{"compound": "an O vacancy near the interface of monoclinic HfO2(001) on amorphous SiO2", "system": "0.2 Å into the monoclinic HfO2 from interface 1", "method": "DFT-HSE06", "remark": "one site in one model; this method missed its lab check", "height of the 0/-1 charge-state transition level above the valence band maximum of monoclinic HfO2 [eV]": 5.32, "height of the -1/-2 charge-state transition level above the valence band maximum of monoclinic HfO2 [eV]": 5.57}